Calculated properties

At the r²SCAN+rVV10 level, acetone adsorbed on a free monolayer of MoS2 (adsorbed as the whole molecule, 0.72 per square nanometre) shows a shortest nonbonded distance from adsorbate O to surface S of 3.36 Å.